HSE06 on r2SCAN+rVV10 geometries predicts that m-Hf0.25Zr0.75O2 (space group P21/c) with uncompensated oxygen vacancies at 4.69% of oxygen sites (fully relaxed, single Zr24Hf8O61 SQS) (remark: not checked against measurements) has a top of the occupied states relative to that of the polar Pca2_1 phase, anion-aligned of 0.51 eV and a conduction-band-minimum shift from the polar Pca21 phase's value, anion-aligned of -0.12 eV. B2GP-PLYP-D3(BJ)//ωB97X-D3(BJ) predicts that gaseous tBuNH2 (name: tert-butylamine) has a vertical ionization potential of 9.27 eV and an ionization energy (adiabatic) of 8.51 eV. PW6B95-D3(BJ)//ωB97X-D3(BJ) gives the gas-phase reaction CH3C(O)OH + SiCl(OSiH3)3 → HCl + Si(OSiH3)3(OC(O)(CH3)) (second reactant: a molecular model of a chloride; surface modeled: silica) (remark: not checked against measurements) a ΔH_rxn at 298 K of -16.5 kJ mol⁻¹. B3LYP-D4/C-PCM predicts that the second transition state in the aqueous cleavage of the In-N bond of In(OH)F(H2O)-NHIn(OH)2(H2O) (a cluster model of InN) by F⁻ (3 further explicit waters, etchant at 1 mol/L, a path on which the metal first binds the new group; at this point: In-N breaks) has an In–N(leaving group) distance of 3.012 angstrom and an imaginary frequency magnitude of 137 cm⁻¹. LDA gives polar orthorhombic (Pca21) HfO2 with Gd on 3.12% of the cation sites and F on 1.56% of the anion sites (stress-free, one quasi-random Hf31GdO63F cell, single domain, axis 1 the long one and 3 along the polarization as counted from fluorite) (remark: not checked against measurements) an elastic stiffness C44 of 94 GPa, an elastic stiffness C55 of 98 GPa and an elastic stiffness C66 of 139 GPa. rev-vdW-DF2 predicts that the reaction Mo(CH2CHCH2)Cp(CO)2* → Mo(CH2CHCH2)(CO)2* + (Cp)* on Mo(110) precovered with 4.6 H per nm² (periodic surface cell of 1.75 square nanometres) (remark: this method missed its lab check on clean surfaces' barriers; DFT didn't follow the whole path; the clean surface's value is doubtful) has a ΔΔE_TS (covered − clean, each vs. gas phase) of 0.54 eV. LAK on r2SCAN geometries gives an O atom (bonded to 2 In and 1 Ga; 2.75 Å from the defect) at interstitial H (charge -1; as H on metal; nearest metals Ga at 1.7 Å, In at 2.0 Å, In at 2.7 Å, Ga at 3.1 Å and Ga at 3.1 Å) in amorphous InGaZnO4 (cooled at 270 K/ps) (remark: such values missed their lab check; a learned potential made the glass; usually not the lowest form at this charge) a nuclear quadrupole coupling constant C_Q of ¹⁷O of 4.58 MHz. r2SCAN gives a hydrogen interstitial next to the carbon self-interstitial (H_i–C_i) in C (carbon) (Fd-3m, no. 227) (charge -1, Cs symmetry, local vibrational mode: the 5th highest of 7 found about its light atoms, mostly of atoms other than the defect's H and C) a harmonic vibrational frequency of 1592 cm⁻¹ and a harmonic wavenumber for ¹²C → ¹³C substitution at a site 1.31 Å from the C atom of the defect of 1558 cm⁻¹. r2SCAN-D4//ωB97X-D3(BJ) gives the gas-phase dissociative ionization e⁻ + dmamp → (CH3)2NCH2C(CH3)2⁺ (rearranged) + O + 2 e⁻ (parent molecule: 1-dimethylamino-2-methyl-2-propoxyl radical) (remark: not checked against measurements) a thermochemical reaction threshold ΔE(0 K) of 9.74 eV. PBEsol ΔSCF on r2SCAN+rVV10 geometries gives an O atom (bonded to S, and to Si of the surface) of intact adsorbed SOCl2 on bare Si(100), with buckled dimers (p(2×2)) (coverage 0.85 per nm²) (remark: not checked against measurements; at best metastable, as a reacted form is lower; a bond of the surface opens; less sure, as electrons probably drifted into a level that the hole pulls down) an EB(O 1s) − EB(O 1s, O bonded to S in SOCl2 gas) of -2.03 eV. ωB97X-D3(BJ) gives gaseous Nb(OEt)5⁺ (doublet, cation of: pentaethoxoniobium) a net Hirshfeld charge on the Nb atom of 1.00 e, a least positive Hirshfeld charge on one ethoxo ligand of -0.08 e, a most positive Hirshfeld charge on one ethoxo ligand of 0.23 e, a Hirshfeld spin population on the Nb atom of 0.00, a lowest Hirshfeld spin population on one ethoxo ligand of 0.00 and a highest Hirshfeld spin population on one ethoxo ligand of 0.96. r2SCAN ΔSCF gives a fluorine interstitial next to a sulfur-for-oxygen substitution (F_i–S_O) in m-hafnia (charge +1, on the O site with 3 Hf at 2.04 to 2.14 Å, atom: F with 3 Hf at 2.16 to 2.44 Å, 5 O at 2.36 to 2.75 Å and 1 S at 2.58 Å, part of the defect) (remark: such values missed their lab check, which had only other elements) a ΔEB(F 1s) relative to F_O (q = +1) of -1.34 eV, a F 1s BE shift due to initial-state effects, relative to the F-on-O defect at q = +1 of -1.05 eV and a final-state contribution to the F 1s core-level shift relative to F on the O site in charge state +1 of -0.29 eV.